Simulation summary

compound & case & theory & remark & result \\
\hline
wurtzite AlN & V_Al–Si_Al, +1 charge state, S = 3/2, symmetry close to C1 & PBEsol on HSE06 geometries & the ground state is unsure & total net spin on aluminum atoms 0.07 electrons; total net spin on nitrogen atoms 2.93 electrons; total net spin on silicon atoms 0.00 electrons \\
sapphire (Al2O3) & Ga_Al–Ga_Al, +1 charge state, S = 1/2, symmetry close to C1 & DD-PBE0 on HSE06 geometries & - & total net spin on aluminum atoms -0.02 electrons; total net spin on gallium atoms 0.00 electrons; total net spin on oxygen atoms 1.02 electrons \\